zinc-blende hafnium monocarbide by GGA-PBEsol → Voigt–Reuss–Hill shear modulus 21.52 GPa, Young's modulus E in the Hill approximation 61.89 GPa, elastic stiffness constant C$_{11}$ 172.2 GPa, elastic stiffness constant C$_{12}$ 164.4 GPa, elastic stiffness constant C$_{44}$ 54.49 GPa; vs measured: HfC (B1 NaCl, Fm-3m): shear modulus = 193 GPa; HfC (Fm-3m): Young's modulus = 460 GPa
GaNbC2 (P63mc) by GGA-PBEsol → Voigt–Reuss–Hill shear modulus 58.28 GPa, Young's modulus E in the Hill approximation 155.7 GPa, elastic stiffness constant C$_{11}$ 270.3 GPa, elastic stiffness constant C$_{12}$ 124.5 GPa, elastic stiffness constant C$_{13}$ 91.13 GPa
TaMnPtAl (F-43m) by SevenNet-0 (machine-learned potential) → Voigt–Reuss–Hill shear modulus 27.47 GPa, Young's modulus E in the Hill approximation 78.57 GPa, elastic stiffness constant C$_{11}$ 193.8 GPa, elastic stiffness constant C$_{12}$ 183.2 GPa, elastic stiffness constant C$_{44}$ 68.25 GPa, Poisson's ratio (Voigt–Reuss–Hill average) 0.430
cadmium(II) chloride (No. 166) by DFT-LDA → Voigt–Reuss–Hill shear modulus 13.07 GPa, Young's modulus E in the Hill approximation 34.37 GPa, elastic stiffness constant C$_{11}$ 63.51 GPa, elastic stiffness constant C$_{12}$ 26.87 GPa, elastic stiffness constant C$_{13}$ 19.52 GPa
iridium platinum palladium silicide Ir$_2$PtPdSi$_4$ (No. 6) by PET-MAD-S 1.6 (machine-learned potential) → Voigt–Reuss–Hill shear modulus 101.5 GPa, Young's modulus E in the Hill approximation 256.1 GPa, Poisson's ratio (Voigt–Reuss–Hill average) 0.262, speed of sound (longitudinal, polycrystalline) 5.255 km s⁻¹, transverse wave speed c$_T$ in a polycrystalline solid 2.983 km s⁻¹, Θ$_D$ (elastic) 404.6 K
palladium nickel tin silicide PdNi$_3$Sn$_2$Si$_2$ (No. 6) by PET-OMat-S (machine-learned potential) → Voigt–Reuss–Hill shear modulus 39.06 GPa, Young's modulus E in the Hill approximation 105.5 GPa
Zn$_3$SeTe$_2$ (No. 21) by Stillinger-Weber (force field) (remark: doubtful: it relaxed to a cell whose proportions differ from the given one's by over 8%) → Voigt–Reuss–Hill shear modulus 19.17 GPa, Young's modulus E in the Hill approximation 53.47 GPa, Poisson's ratio (Voigt–Reuss–Hill average) 0.395, speed of sound (longitudinal, polycrystalline) 4.324 km s⁻¹, transverse wave speed c$_T$ in a polycrystalline solid 1.801 km s⁻¹, Θ$_D$ (elastic) 207.9 K
Co$_3$Fe intermetallic (No. 221) by EAM (force field) → Voigt–Reuss–Hill shear modulus 50.41 GPa, Young's modulus E in the Hill approximation 136.9 GPa, elastic stiffness constant C$_{11}$ 184.7 GPa, elastic stiffness constant C$_{12}$ 149.0 GPa, elastic stiffness constant C$_{44}$ 97.75 GPa
Hg$_2$Cd$_4$Se$_3$Te$_3$ (No. 156) by Stillinger-Weber (force field) → Voigt–Reuss–Hill shear modulus 21.31 GPa, Young's modulus E in the Hill approximation 55.56 GPa, elastic stiffness constant C$_{11}$ 76.75 GPa, elastic stiffness constant C$_{12}$ 33.75 GPa, elastic stiffness constant C$_{13}$ 30.37 GPa, elastic stiffness constant C$_{33}$ 81.68 GPa
LuPtIn$_2$ intermetallic (No. 123) by PET-OMat-S (machine-learned potential) → Voigt–Reuss–Hill shear modulus 29.49 GPa, Young's modulus E in the Hill approximation 79.45 GPa, elastic stiffness constant C$_{11}$ 118.5 GPa, elastic stiffness constant C$_{12}$ 96.98 GPa, elastic stiffness constant C$_{13}$ 58.59 GPa, elastic stiffness constant C$_{33}$ 120.3 GPa
Ga$_4$N$_3$P (No. 215) by PET-OMAD-S (machine-learned potential) → Voigt–Reuss–Hill shear modulus 78.09 GPa, Young's modulus E in the Hill approximation 197.8 GPa, elastic stiffness constant C$_{11}$ 211.8 GPa, elastic stiffness constant C$_{12}$ 105.9 GPa, elastic stiffness constant C$_{44}$ 101.3 GPa, Poisson's ratio (Voigt–Reuss–Hill average) 0.267
MgZnSn4O10 (Amm2) by GGA-PBE → Voigt–Reuss–Hill shear modulus 54.56 GPa, Young's modulus E in the Hill approximation 144.1 GPa, Poisson's ratio (Voigt–Reuss–Hill average) 0.320, speed of sound (longitudinal, polycrystalline) 6.100 km s⁻¹, transverse wave speed c$_T$ in a polycrystalline solid 3.135 km s⁻¹